| compound | symmetry | method | result |
|---|---|---|---|
| MgCu | #221 | r2SCAN | mean Bader basin volume (Mg) 5.8 Å³; mean Bader basin volume (Cu) 24.5 Å³ |
| Ru₂HfGa | #225 | r2SCAN | mean Bader basin volume (Ru) 18.0 Å³; mean Bader basin volume (Hf) 12.0 Å³; mean Bader basin volume (Ga) 12.5 Å³ |
| BaPtNpO₆ | #149 | r2SCAN | mean Bader basin volume (Ba) 26.5 Å³; mean Bader basin volume (Pt) 12.7 Å³; mean Bader basin volume (Np) 14.2 Å³; mean Bader basin volume (O) 15.4 Å³ |
| Sc4PS4 | I4/m | r2SCAN | mean Bader basin volume (Sc) 10.4 Å³; mean Bader basin volume (P) 30.9 Å³; mean Bader basin volume (S) 26.6 Å³ |